DFT results

* a-In–Ga–Zn–O with cation ratio In:Ga:Zn = 10:1:1, In atom (bonded to 5 O; 3.18 Å from the defect) at interstitial H (charge -1; as a hydroxyl; nearest metals In at 2.5 Å, In at 2.7 Å, In at 2.8 Å, Ga at 2.8 Å and Ga at 2.9 Å): HSE06 on r²SCAN geometries (remark: such values missed their lab check, which had only other elements; a learned potential made the glass; it may ionize in a larger cell; metals trap two of the electrons, and in HSE06 such forms are almost never as stable as charge +1) C_Q (e²qQ/h) of ¹¹⁵In -233 MHz
* amorphous In-Ga-Zn oxide (In:Ga:Zn = 3:1:1), In atom (bonded to 5 O; 2.79 Å from the defect) at interstitial H (charge -1; as a hydroxyl; nearest metals In at 2.7 Å, In at 2.7 Å, In at 2.7 Å, In at 2.8 Å and Ga at 3.1 Å): r²SCAN (remark: such values missed their lab check, which had only other elements; a learned potential made the glass; metals trap two of the electrons, and in HSE06 such forms are almost never as stable as charge +1; includes a lasting rearrangement of the glass; the sign means little, as η is near 1) C_Q (e²qQ/h) of ¹¹⁵In -115 MHz, quadrupolar asymmetry 0.97
* amorphous In-Ga-Zn oxide (In:Ga:Zn = 3:2:1), In atom (bonded to 5 O; 2.53 Å from the defect) at interstitial H (charge +1; as a hydroxyl; nearest metals Ga at 2.4 Å, In at 2.5 Å, In at 2.8 Å, In at 2.9 Å and In at 3.0 Å): HSE06 on r²SCAN geometries (remark: such values missed their lab check, which had only other elements; a learned potential made the glass) C_Q (e²qQ/h) of ¹¹⁵In -174 MHz
* amorphous In-Zn oxide (In:Zn = 5:1), In atom (bonded to 5 O; 3.72 Å from the defect) at interstitial H (charge -1; as H on metal; nearest metals In at 1.9 Å, In at 1.9 Å, In at 2.3 Å, In at 3.0 Å and Zn at 3.6 Å): r²SCAN (remark: such values missed their lab check, which had only other elements; a learned potential made the glass; usually not the lowest form at this charge) C_Q (e²qQ/h) of ¹¹⁵In 143 MHz, quadrupolar asymmetry 0.38
* amorphous In$_2$O$_3$, In atom (bonded to 6 O; 2.68 Å from the defect) at interstitial H (charge +1; as a hydroxyl; nearest metals In at 2.7 Å, In at 2.7 Å, In at 2.7 Å, In at 3.2 Å and In at 3.8 Å): r²SCAN (remark: such values missed their lab check, which had only other elements; a learned potential made the glass; the structure isn't a minimum in HSE06) C_Q (e²qQ/h) of ¹¹⁵In 242 MHz, quadrupolar asymmetry 0.67
* amorphous ternary oxide containing indium and gallium in a mole ratio of 3 to 1, In atom (bonded to 4 O; 3.35 Å from the defect) at interstitial H (charge -1; as a hydroxyl; nearest metals In at 2.4 Å, Ga at 2.6 Å, In at 2.6 Å, In at 2.7 Å and In at 2.8 Å): r²SCAN (remark: such values missed their lab check, which had only other elements; a learned potential made the glass; it may ionize in a larger cell; metals trap two of the electrons, and in HSE06 such forms are almost never as stable as charge +1) C_Q (e²qQ/h) of ¹¹⁵In 206 MHz, quadrupolar asymmetry 0.20
* amorphous ternary oxide containing indium and gallium in a mole ratio of 2 to 1, In atom (with a share of the trapped electrons; neighbours O at 2.12, 2.14, 2.20, 2.24 and 2.36 Å; nearest metal Ga at 3.08 Å; 2.83 Å from the defect) at interstitial H (charge -1; as a hydroxyl; nearest metals In at 2.5 Å, Ga at 2.7 Å, In at 2.8 Å, In at 2.8 Å and Ga at 2.9 Å): LAK on r²SCAN geometries (remark: such values missed their lab check, which had only other elements; a learned potential made the glass; it may ionize in a larger cell; metals trap two of the electrons, and in HSE06 such forms are almost never as stable as charge +1; includes a lasting rearrangement of the glass) C_Q (e²qQ/h) of ¹¹⁵In 210 MHz, quadrupolar asymmetry 0.78
* amorphous ternary oxide containing indium and zinc in a mole ratio of 2 to 1, In atom (bonded to 5 O; 3.52 Å from the defect) at an O vacancy holding one H (charge -1; as H on metal; the missing O was bonded to 3 In; nearest metals In at 1.8 Å, In at 2.0 Å, In at 3.0 Å, In at 3.5 Å and Zn at 3.5 Å): LAK on r²SCAN geometries (remark: such values missed their lab check, which had only other elements; a learned potential made the glass; it may ionize in a larger cell; metals trap two of the electrons, and in HSE06 such forms are almost never as stable as charge +1; includes a lasting rearrangement of the glass) C_Q (e²qQ/h) of ¹¹⁵In -182 MHz
* amorphous In-Ga-Zn oxide (In:Ga:Zn = 2:1:3), In atom (bonded to 5 O; 3.20 Å from the defect) at interstitial H (charge +1; as a hydroxyl; nearest metals In at 2.6 Å, Ga at 2.6 Å, In at 2.7 Å, In at 3.1 Å and In at 3.2 Å): LAK on r²SCAN geometries (remark: such values missed their lab check, which had only other elements; a learned potential made the glass; includes a lasting rearrangement of the glass) C_Q (e²qQ/h) of ¹¹⁵In -211 MHz
* amorphous ternary oxide containing indium and zinc in a mole ratio of 1 to 1, In atom (bonded to 5 O at 2.10 to 2.22 Å) (the lower in coupling of 2 such), pristine, quenched model 7: LAK on r²SCAN geometries (remark: such values missed their lab check, which had only other elements; a learned potential made the glass; the sign means little, as η is near 1) C_Q (e²qQ/h) of ¹¹⁵In 180 MHz
* a-In–Ga–Zn–O with cation ratio In:Ga:Zn = 1:3:6, In atom (bonded to 6 O; 3.27 Å from the defect) at interstitial H (charge -1; as H on metal; nearest metals Zn at 1.6 Å, Zn at 1.8 Å, Ga at 2.5 Å, Zn at 3.1 Å and In at 3.2 Å): r²SCAN (remark: such values missed their lab check, which had only other elements; a learned potential made the glass; usually not the lowest form at this charge) C_Q (e²qQ/h) of ¹¹⁵In -114 MHz, quadrupolar asymmetry 0.43
* amorphous In-Zn oxide (In:Zn = 1:3), In atom (bonded to 4 O; 2.81 Å from the defect) at interstitial H (charge +1; as a hydroxyl; nearest metals Zn at 2.3 Å, Zn at 2.4 Å, In at 2.6 Å, In at 2.8 Å and In at 2.9 Å): r²SCAN (remark: such values missed their lab check, which had only other elements; a learned potential made the glass) C_Q (e²qQ/h) of ¹¹⁵In 283 MHz, quadrupolar asymmetry 0.48